Calculated properties

Calculations on the reaction [C5H7O2]* + HfCl4 → Cl* + [C5H7O2]HfCl3* at a full inhibitor layer of acetylacetone (enol) (bound by Hacac + OH* → C5H7O2* + H2O; 3.3 per nm²) on amorphous HfO$_2$ film surface with an areal OH density of 6.7/nm² (1.19 nm² cell, gas at 10 Pa) with transition-state theory on rev-vdW-DF2//r²SCAN+rVV10 (remark: not checked against measurements; from a constrained structure, not a true saddle; one patch of a glass that a learned potential made; the top may be a constrained point on the way into the layer; with estimated vibrations) yield a log10 of the forward rate per site in s⁻¹, ignoring the reverse reaction (250 °C) of 1.8.

Calculations on MoCl5 adsorbed on a full inhibitor layer of 1-octanethiol (bound by OctSH → C8H17S* + ½ H2; 6.1 per nm²) on clean W(110) surface (1.48 nm² cell) with transition-state theory on rev-vdW-DF2//r²SCAN+rVV10 (remark: not checked against measurements; the adsorbed precursor is ionized, so this holds only at about one per cell; with estimated vibrations) yield a Arrhenius activation energy of molecular desorption (400 °C) of 0.63 eV, a log10 of the rate constant of molecular desorption in s⁻¹ (250 °C) of 10.7, a log10 of the rate constant of molecular desorption in s⁻¹ (400 °C) of 12.1 and a log10 of the rate constant of molecular desorption in s⁻¹ (550 °C) of 12.9.

With transition-state theory on rev-vdW-DF2//r²SCAN+rVV10 (no better than guessing on published processes), we obtain for the initial uptake of tetrakis(ethylmethylamido)hafnium with no inhibitor on H-terminated Si(110) with every top Si atom bearing one H, relative to amorphous SiO$_2$ carrying 4.1 OH per nm² (precursor at 10 Pa) (remark: this method missed its lab check on sticking probabilities; first steps on ideal surfaces, not a film's selectivity; one patch of a glass that a learned potential made; the slab has a lower form; this approach missed its lab check on selectivity; uptake on H-terminated Si(110) may be too high; uptake on SiO2 may be too high) a log10 of the uptake rate on H-terminated Si(110) over that on SiO2 (150 °C) of -7.6, a log10 of the uptake rate on H-terminated Si(110) over that on SiO2 (250 °C) of -7.4 and a log10 of the uptake rate on H-terminated Si(110) over that on SiO2 (350 °C) of -7.3.

With transition-state theory on HSE06-D3(BJ)//r²SCAN+rVV10, we obtain for MoO2Cl2 adsorbed on GaN(0001), with OH on three in four of the top Ga atoms and H2O on the rest (1.05 nm² cell) (remark: not checked against measurements; includes a rearrangement of the surface; the polar slab has an unscreened field; the slab has a lower form) a Arrhenius activation energy of molecular desorption (250 °C) of 1.58 eV, a log10 of the rate constant of molecular desorption in s⁻¹ (150 °C) of 0.8, a log10 of the rate constant of molecular desorption in s⁻¹ (250 °C) of 4.4, a log10 of the rate constant of molecular desorption in s⁻¹ (350 °C) of 6.8 and a log10 of the rate constant of molecular desorption in s⁻¹ (450 °C) of 8.6.

Calculations on HfCl4 adsorbed on a full inhibitor layer of butylsilane (bound by SiH3(nBu) → SiC4H11* + ½ H2; 6.1 per nm²), less one molecule per cell, on clean Cu(111) surface (1.48 nm² cell) with optB88-vdW//r²SCAN+rVV10 (remark: not checked against measurements) yield a molecular adsorption energy (negative if bound) of -0.65 eV.

With RPBE//r²SCAN+rVV10, we obtain for the reaction C2H5S* + H2 → C2H6S + H* at a full inhibitor layer of diethyl sulfide (bound by Et2S → C2H5S* + C2H5*; 2.5 per nm²) on clean Ru(0001) surface (1.57 nm² cell) (remark: r2SCAN+rVV10 missed its lab check on layers' densities and losses; a bond of the adsorbed molecule is much longer than in the gas; the reference surface relaxed to a lower form) an activation barrier (from the adsorbed state) of 1.24 eV.

With transition-state theory on HSE06-D3(BJ)//r²SCAN+rVV10, we obtain for the reaction N-H* + Ru(acac)2(CO)2 → N-Ru(acac)(CO)2* + Hacac (Ru(acac)2(CO)2 = bis(acetylacetonato)dicarbonylruthenium) on NH$_2$/NH-terminated amorphous Si$_3$N$_4$ (4.3 NH$_2$/nm², 4.3 NH/nm²) (2.33 nm² cell, gas at 10 Pa) (remark: r2SCAN+rVV10 missed its lab check on sticking probabilities; its edge-sharing tetrahedra may be unusually reactive; one patch of a glass that a learned potential made; the saddle may be that of another motion; the slab has a lower form) a Arrhenius activation energy of the reaction from the adsorbed state (250 °C) of 1.30 eV, a log10 of the rate constant of the reaction from the adsorbed state in s⁻¹ (250 °C) of 0.0, a log10 of the reverse rate constant in s⁻¹ (250 °C) of 10.8 and a log10 of the reaction probability per collision (250 °C) of -9.8.

With optB88-vdW//r²SCAN+rVV10, we obtain for the reaction [C4H12NSi]* + RuCpEt(CO)2 → [C4H12NSi]Ru(C5H5)Et(CO)* + CO (RuCpEt(CO)2 = dicarbonyl(cyclopentadienyl)(ethyl)ruthenium) at a full inhibitor layer of bis(dimethylamino)dimethylsilane (bound by SiMe2(NMe2)2 + H* → SiC4H12N* + C2H7N; 2.1 per nm²) on amorphous SiO$_2$ film surface with an areal OH density of 4.1/nm² (1.45 nm² cell) (remark: not checked against measurements; one patch of a glass that a learned potential made; the slab has a lower form) a reaction energy (from the separated reactants to the adsorbed products) of 0.71 eV and a reaction energy (from the separated reactants to the separated products) of 0.96 eV.

Calculations on the reaction Ru(tmm)(CO)3 → Ru(tmm)(CO)2* + CO* (Ru(tmm)(CO)3 = tricarbonyl(trimethylenemethane)ruthenium) at a full inhibitor layer of butanoic acid (bound by nPrCOOH → C4H7O2* + ½ H2; 5.6 per nm²), less one molecule per cell, on pristine (100) surface of TiN (1.78 nm² cell) with optB88-vdW//r²SCAN+rVV10 (remark: not checked against measurements; a higher saddle may lie on the way; from a constrained structure, not a true saddle) yield a transition-state energy (relative to the separated reactants) of 2.06 eV and a shift of the transition-state energy by the inhibitor (inhibited less uninhibited surface, each at its best site) of 2.63 eV.

With r²SCAN+rVV10, we obtain for a full inhibitor layer of 3-hexyne (bound by hexyne → C6H10*) on native-oxide model for ruthenium consisting of a disordered RuO$_2$ layer on Ru(0001) with 3.8 OH per square nanometre (1.57 nm² cell, 0.6 molecules per nm²) (remark: one more molecule would fit; one patch of a glass that a learned potential made) a fraction of the surface covered by the molecules' van der Waals spheres of 0.23, a diameter of the widest opening of 8.9 Å and a mean height of the molecules' top atoms above the surface of 3.5 Å.

Calculations on the reaction [C4H9S]* + MoCl5 → Cl* + [C4H9S]MoCl4 at a full inhibitor layer of butanethiol (bound by BuSH → C4H9S* + H*; 4.4 per nm²) on bare NiSi(010), in the setting Pnma, whose b is the shortest axis (1.13 nm² cell, gas at 10 Pa) with transition-state theory on rev-vdW-DF2//r²SCAN+rVV10 (remark: not checked against measurements; each molecule is taken to wait as the bound ion; other bonds change too; the slab has a lower form; with estimated vibrations) yield a Arrhenius activation energy of desorption of the gaseous product (400 °C) of 1.05 eV and a log10 of the rate constant of desorption of the gaseous product in s⁻¹ (400 °C) of 11.5.

With optB88-vdW//r²SCAN+rVV10, we obtain for MoO2Cl2 adsorbed on a full inhibitor layer of tris(dimethylamino)(methyl)silane (bound by SiMe(NMe2)3 → SiC5H15N2* + C2H6N*; 1.3 per nm²), less one molecule per cell, on clean Mo(110) surface (1.54 nm² cell) (remark: not checked against measurements) a molecular adsorption energy (negative if bound) of -4.95 eV.

With transition-state theory on ωB97M-V//r²SCAN+rVV10, we obtain for diethylzinc adsorbed on a full inhibitor layer of (dimethylamino)trimethylsilane (bound by SiMe3(NMe2) + H* → SiC3H9* + C2H7N; 2.7 per nm²) on amorphous Al$_2$O$_3$ film surface with an areal OH density of 7.2/nm² (1.11 nm² cell) (remark: not checked against measurements; one patch of a glass that a learned potential made; the slab has a lower form; with estimated vibrations) a Arrhenius activation energy of molecular desorption (250 °C) of 0.70 eV, a log10 of the rate constant of molecular desorption in s⁻¹ (150 °C) of 8.7, a log10 of the rate constant of molecular desorption in s⁻¹ (250 °C) of 10.3 and a log10 of the rate constant of molecular desorption in s⁻¹ (350 °C) of 11.3.

Calculations on the reaction [C4H9S]* + HfCl4 → Cl* + [C4H9S]HfCl3 at a full inhibitor layer of butanethiol (bound by BuSH + NH2* → C4H9S* + NH3; 3.4 per nm²) on Si(100)-(2×1), with one NH2 and one H on each dimer, and every NH2 on the same side of the row (1.18 nm² cell, gas at 10 Pa) with transition-state theory on rev-vdW-DF2//r²SCAN+rVV10 (remark: not checked against measurements; an unconfirmed saddle; with estimated vibrations) yield a Arrhenius activation energy of the reaction from the adsorbed state (250 °C) of 1.34 eV, a log10 of the rate constant of the reaction from the adsorbed state in s⁻¹ (250 °C) of 0.2, a log10 of the reverse rate constant in s⁻¹ (250 °C) of 7.4 and a log10 of the reaction probability per collision (250 °C) of -10.0.

Calculations on H2O adsorbed on a full inhibitor layer of (dimethylamino)trimethylsilane (bound by SiMe3(NMe2) → SiC5H14N* + ½ H2; 2.0 per nm²) on clean Co(0001) surface (1.47 nm² cell, gas at 10 Pa) with transition-state theory on r²SCAN+rVV10 (remark: this method missed its lab check on layers' densities and losses) yield a log10 of the equilibrium fractional coverage by the intact molecule, ignoring reactions (250 °C) of -6.3.

Calculations on the reaction WF5* + H2 → WHF4* + HF on Cu$_2$O(100) bearing 5.6 bridging OH per nm², as a model of copper's native oxide, with the product of WF$_6$ reacting at O-H* to give O-WF$_5$* and HF (1.43 nm² cell, gas at 10 Pa) with transition-state theory on r²SCAN+rVV10 (remark: not checked against measurements; the path was followed in a higher electronic state) yield a log10 of the net rate per site in s⁻¹, ignoring competing reactions (150 °C) of -16.0, a log10 of the net rate per site in s⁻¹, ignoring competing reactions (250 °C) of -12.5, a log10 of the net rate per site in s⁻¹, ignoring competing reactions (350 °C) of -10.1 and a log10 of the net rate per site in s⁻¹, ignoring competing reactions (450 °C) of -8.4.

Calculations on H2 adsorbed on AlN(0001), with NH2 on three in four of the top Al atoms and NH3 on the rest, carrying the product of RuCpEt(CO)2 → Ru(C5H5)Et(CO)* + CO (1.00 nm² cell, gas at 10 Pa) with transition-state theory on r²SCAN+rVV10 (remark: not checked against measurements; the polar slab has an unscreened field; the precursor's own reaction is doubtful) yield a log10 of the equilibrium fractional coverage by the intact molecule, ignoring reactions (250 °C) of -7.1.

Calculations on the reaction Ru(C6H6)(chd·H)* + H2 → RuH(C6H6)* + chd·H2 on amorphous MoO3 with 4.1 OH per nm² (a model of molybdenum's native oxide), carrying the product of O-H* + Ru(C6H6)(chd) → O-Ru(C6H6)(chd·H)* (1.46 nm² cell) with optB88-vdW//r²SCAN+rVV10 (remark: not checked against measurements; one patch of a glass that a learned potential made; the precursor's own reaction is doubtful) yield a reaction energy (from the separated reactants to the adsorbed products) of 1.16 eV, a reaction energy (from the separated reactants to the separated products) of 2.03 eV, a reaction energy (from the separated reactants to the separated products, with the surface annealed) of 1.65 eV and a desorption energy of the gaseous product of 0.87 eV.

Calculations on the reaction Hf(NMe2)4 → C8H23HfN4* + H* (by C-H scission; Hf(NMe2)4 = tetrakis(dimethylamido)hafnium) at a full inhibitor layer of butanethiol (bound by BuSH → C4H9S* + H*; 3.6 per nm²) on clean CoSi$_2$(111) terminated by a Si-Co-Si trilayer (1.10 nm² cell) with optB88-vdW//r²SCAN+rVV10 (remark: not checked against measurements; a product has no bond to the surface, and might desorb) yield a reaction energy (from the separated reactants to the adsorbed products) of 0.48 eV.

With HSE06-D3(BJ)//r²SCAN+rVV10, we obtain for the reaction N-H* + Ru(PhEt)(Et-chd) → N-Ru(PhEt)(Et-chd·H)* (Ru(PhEt)(Et-chd) = (1-ethyl-1,4-cyclohexadiene)(ethylbenzene)ruthenium) on amorphous Si$_2$N$_2$O surface model with NH$_2$, OH and NH groups at respective areal densities of 1.7, 3.4 and 3.4 nm⁻² (1.18 nm² cell) (remark: not checked against measurements; its edge-sharing tetrahedra may be unusually reactive; one patch of a glass that a learned potential made; the slab has a lower form) a reaction energy (from the separated reactants to the adsorbed products) of 0.33 eV.

Calculations on H2 adsorbed on a full inhibitor layer of bis(dimethylamino)dimethylsilane (bound by SiMe2(NMe2)2 + H* → SiC4H12N* + C2H7N; 2.8 per nm²) on wz-CoO(0001) with 5.7 bridging OH nm⁻², as a model of the native oxide on cobalt (1.40 nm² cell) with r²SCAN+rVV10 yield a shortest distance from the molecule's H to the surface's H of 2.62 Å and a net Bader charge of the adsorbed molecule of 0.00 e.